Calculated properties

Q: What does MS-PBEl give for the (010) surface of RuCuO4 (#14) (8.7 Å film) (remark: doubtful: it includes the strain energy of another functional's geometry)?
A: The surface energy per unit area is 0.47 J/m2.

Q: What does DFT (PBEsol) give for the (10-10) surface of erbium (#194) (6.1 Å film)?
A: The surface energy per unit area is 0.77 J/m2.

Q: What does DFT (PBEsol) give for the (11-20) surface of Li2Ba2PSb (P-6m2) (9.4 Å film)?
A: The surface energy per unit area is 0.67 J/m2.

Q: What does hybrid DFT (HSE06) give for the (110) surface of LaZnSi (#109) (4.5 Å film) (remark: doubtful: it includes the strain energy of another functional's geometry)?
A: The surface energy per unit area is 1.16 J/m2.